Formula & Symmetry & System & Functional & Remark & Substitution energy E$_{sub}$ [eV] \\
\hline
B2 Nb3 & P4/mbm & substitutional tantalum on the niobium site ($\mathrm{Ta_{Nb}}$) (6-fold site), 1 in 18 & AM05 & doubtful: it includes the strain energy of another functional's geometry & -0.05 \\
CdZn3S3Se & P3m1 & Mg substituting for Zn (next to 4 S), under +3% of biaxial strain in the (0001) plane (on the ordered crystal's own axes), 1 in 12 & DFT (PBE) & - & -1.34 \\
Al1 Cl6 Sc1 & R$\bar{3}$ & substitutional mercury on the aluminum site ($\mathrm{Hg_{Al}}$), 1 in 4 & PW91 & doubtful: it includes the strain energy of another functional's geometry & 4.52 \\
ordered InAs$_{0.5}$Sb$_{0.5}$ & P3m1 & substitutional bismuth on the antimony site ($\mathrm{Bi_{Sb}}$) (site 1 of 3), 1 in 9 & r2SCAN+D3(BJ)-ATM & doubtful: it includes the strain energy of another functional's geometry & 0.44 \\
TiTaSi4 & C2 & W substituting for Ta, 1 in 5 & PET-OMAD-S (machine-learned potential) & - & 1.10 \\
Pt3 S2 Se8 Zr2 & P$\bar{3}$m1 & substitutional chlorine on the sulfur site ($\mathrm{Cl_{S}}$), 1 in 6 & PBE+D3(BJ) & - & -0.16 \\
TaNbC2 & P4/mmm & Ti substituting for Nb, 1 in 8 & DFT (PBEsol) & doubtful & -0.75 \\
o-hafnium oxide & Pca2$_1$ & substitutional phosphorus on the oxygen site ($\mathrm{P_{O}}$) (3-fold site), 1 in 16 & PBE+rVV10L & doubtful: it includes the strain energy of another functional's geometry & 8.22 \\